Computed values

## model 4 of a 4H-SiC slab with SiO2-covered polar surfaces, regular C-C bond with added F (charge -1; 0.2 Å into the 4H-SiC from the interface at the Si face (0001) of 4H-SiC; nearest its centre are H at 0.7 Å, C at 0.9 Å and C at 1.7 Å) in a stack
PBEsol on HSE06 geometries results
remark: atoms' shifts narrowly missed their lab check; one small model of the interface; the passivant doesn't stay bonded at the defect
initial-state C 1s XPS shift produced by the defect at a single atomic site 0.9 Å from its center: -0.56 eV
initial-state C 1s XPS shift produced by the defect at a single atomic site 1.7 Å from its center: -0.44 eV
initial-state C 1s XPS shift produced by the defect at a single atomic site 1.9 Å from its center: -0.25 eV
initial-state C 1s XPS shift produced by the defect at a single atomic site 2.4 Å from its center: -0.34 eV
initial-state Si 2p XPS shift produced by the defect at a single atomic site 2.5 Å from its center: -0.51 eV
initial-state O 1s XPS shift produced by the defect at a single atomic site 2.6 Å from its center: -0.64 eV